SiO₂ (nitrided) on SiC (4H polytype, polar planes), Si atom (bonded to 1 H at 1.51 Å, 3 O at 1.66 to 1.76 Å and 1 N at 1.92 Å; bonded to the added H; 2.0 Å into the amorphous SiO2 from the interface at the Si face (0001) of 4H-SiC) at interstitial H (charge -1; 3.1 Å into the amorphous SiO2 from the interface at the Si face (0001) of 4H-SiC) in a stack; HSE06 ΔSCF (remark: atoms' shifts narrowly missed their lab check; one small model of the interface; the frozen core made Si's shifts 12% too large in test molecules; includes this model's interface dipole); Si 2p core-level shift relative to the mean binding energy inside defect-free 4H-SiC 0.41 eV
a-Al₂O₃/a-SiO₂ stack, Si atom (bonded to 4 O at 1.60 to 1.62 Å; 3.4 Å from the defect's centre; 4.1 Å into the amorphous SiO2 from the interface) at interstitial H (charge +1; 3.3 Å into the amorphous SiO2 from the interface) in a stack; r2SCAN ΔSCF on HSE06 geometries (remark: atoms' shifts narrowly missed their lab check; one small model of the interface; the frozen core made Si's shifts 12% too large in test molecules); Si 2p BE shift vs. the same atom without the defect 0.90 eV
SiO2 on Si(001), Si atom (bonded to 3 Si at 2.34 to 2.39 Å; 0.0 Å from the defect's centre; 0.8 Å into the Si from the interface) at a Si dangling bond (backed by three Si, a centre of the Pb family) (charge -1; 0.8 Å into the Si from the interface) in a stack; PBEsol ΔSCF on HSE06 geometries (remark: atoms' shifts narrowly missed their lab check; one small model of the interface; the frozen core made Si's shifts 12% too large in test molecules); Si 2p binding energy shift with respect to the average in the interior of defect-free silicon -1.10 eV; Si 2p binding energy shift due to initial-state effects, relative to the line averaged over the silicon interior before the defect is introduced -1.15 eV; Si 2p BE shift due to core-hole screening, relative to the mean line inside the Si in the absence of the defect 0.05 eV
HfO₂/SiO₂ (IL)/Si(001), Si atom (bonded to 3 O at 1.61 to 1.62 Å and 1 Si at 2.31 Å; bonded to the added O; 0.2 Å into the Si from the Si/SiO2 interface at the channel's upper face) at interstitial O (charge 0; 0.8 Å into the Si from the Si/SiO2 interface at the channel's upper face) in a stack; HSE06 ΔSCF (remark: atoms' shifts narrowly missed their lab check; one small model of the interface; the frozen core made Si's shifts 12% too large in test molecules); Si 2p BE shift vs. the same atom without the defect 0.45 eV